{"formula": "Σ39 (752)[-111] symmetric tilt grain boundary in fcc Al", "xc": "r²SCAN", "remark": "not checked against measurements", "work of separation relative to the crystal's relaxed free surfaces [J/m²]": 1.56, "work of cohesion of the perfect crystal across the grain-boundary planes [J/m²]": 2.22}
{"formula": "Σ3 (110) twist grain boundary in bcc Ta", "xc": "r²SCAN", "remark": "not checked against measurements", "work of separation relative to the crystal's relaxed free surfaces [J/m²]": 4.86, "work of cohesion of the perfect crystal across the grain-boundary planes [J/m²]": 5.13}